formula	space group	method	remark	result
TiRh3	Pm-3m, No. 221	r²SCAN + Boltzmann transport	this method missed its lab check	electron mean free path λ at 295 K, from the ρλ product and the phonon-limited resistivity 5.96 nm; current-weighted electron mean free path at 295 K 7.22 nm
HfMo2	Fd-3m, No. 227	r²SCAN + SOC + Boltzmann transport	the same calculation in r2SCAN missed its lab check	electron mean free path λ at 295 K, from the ρλ product and the phonon-limited resistivity 10.1 nm; current-weighted electron mean free path at 295 K 11.0 nm
Zr3Al	Pm-3m	PBEsol + Boltzmann transport	the same calculation in r2SCAN missed its lab check	electron mean free path λ at 295 K, from the ρλ product and the phonon-limited resistivity 4.62 nm; current-weighted electron mean free path at 295 K 4.96 nm
TiPt8	I4/mmm, No. 139	r²SCAN + SOC + Boltzmann transport	the same calculation in r2SCAN missed its lab check	electron mean free path λ along a at 295 K, from the ρλ product and the phonon-limited resistivity 4.76 nm; λc at 295 K, electron mean free path from (ρλ)_c/ρph,c 4.99 nm; current-weighted average electronic mean free path in the a direction at 295 K 5.66 nm; current-weighted electron mean free path along the c axis at 295 K 5.89 nm